According to DFT-r2SCAN, Ge_Ni in Ni₂Si (Pnma) (lowest-energy inequivalent site, rich limits bounded by the elemental phases or spontaneous vacancy formation, competing compounds not considered) (remark: not checked against measurements) has a Ge impurity formation energy in the Ni-rich limit, referenced to bulk Ge of 2.63 eV and a Ge impurity formation energy in the Si-rich limit, referenced to bulk Ge of 1.84 eV.